First-principles data

bare Ru(0001) versus amorphous HfO2 with 6.7 OH per nm², initial uptake of tetrakis(dimethylamido)hafnium after the inhibitor thiophene (100 Pa; a full layer wherever it stays), precursor at 10 Pa / transition-state theory on r2SCAN+rVV10 (no better than guessing on published processes) (remark: this method missed its lab check on sticking probabilities; first steps on ideal surfaces, not a film's selectivity; one patch of a glass that a learned potential made; this approach missed its lab check on selectivity; uptake on Ru(0001) is rough) / decadic logarithm of the uptake rate ratio r(Ru(0001))/r(HfO2) at 150 °C -2.8 / decadic logarithm of the uptake rate ratio r(Ru(0001))/r(HfO2) at 250 °C -4.3 / decadic logarithm of the uptake rate ratio r(Ru(0001))/r(HfO2) at 350 °C -5.3